Simulation summary

Within HSE, interstitial O near the a-Al₂O₃/a-InGa₃Zn₂O₈ interface (amorphous InGa₃Zn₂O₈ layer, 0.2 Å away from interface 1, bonded to 1 oxygen when the charge is +2, and to 2 gallium and 2 zinc when it is -2) (remark: one site in one model; includes a wider rearrangement of the stack; the defect moves or rebonds away from this site; this method missed its lab check) is found to have a transition level above valence band of amorphous InGa3Zn2O8 (+1/0) of 1.67 eV, a transition level below conduction band of amorphous InGa3Zn2O8 (+1/0) of 1.19 eV, a transition level above valence band of amorphous Al2O3 (+1/0) of 1.41 eV and a transition level below conduction band of amorphous Al2O3 (+1/0) of 4.02 eV. Within TASK, interstitial O near the a-HfO₂/a-InGa₃Zn₂O₈ interface (0.1 Å from interface 2 on the a-HfO₂ side, q = +2: 1 In + 2 O neighbours, q = -2: 2 Ga + 1 In + 1 Zn neighbours) (remark: one site in one model; the defect moves or rebonds away from this site; the same calculation in HSE06 missed its lab check) is found to have a transition level above valence band of amorphous InGa3Zn2O8 (0/-2) of 1.43 eV.